DFT results

[GGA-PBE] NbVO₅ (space group #1), Hf_Nb, site fraction 1/4: cell length a = 3.762 Å, b-axis lattice constant = 3.988 Å, c = 6.559 Å, average distance from the dopant site to its 4 nearest neighbors = 2.022 Å, change in average atomic volume = -0.328 %